Calculated properties

SnMn₃Ge₂(303̄1) surface [P6/mmm] by r2SCAN -> surface energy 1.16 J/m²
Zn₂SrN₂(011̄1) surface [P3̄m1] by r2SCAN -> surface energy 0.71 J/m²
C2H6B2F2 [P-1], (100) surface by r²SCAN+D4 -> surface energy 0.07 J/m²
CuRbS₄(010) surface [C2/c] by r2SCAN -> surface energy 0.06 J/m²
ThGd₂SrAs₄(101̄) surface [P2/c] by r²SCAN+rVV10 -> surface energy 0.82 J/m²
TaMn [Pm-3m], (211) surface, no spin by PBEsol -> surface energy 3.52 J/m²
In₂CsSbAs(011̄2) surface [R3̄m] by r²SCAN+rVV10 -> surface energy 0.32 J/m²
LaOS(111) surface [Cmce] by r2SCAN -> surface energy 0.81 J/m²
Ag₃Mn(116) surface [I4/mmm] by r2SCAN -> surface energy 1.13 J/m²
TiAlYSrO₆(112̄0) surface [R3] by r2SCAN -> surface energy 1.37 J/m²
Hg₂Ge₂AsP₃(401̄) surface [C2] by r2SCAN -> surface energy 0.57 J/m²
CuAu-ordered In₀.₅Ga₀.₅P(100) surface [P4̄m2] by r2SCAN -> surface energy 0.78 J/m²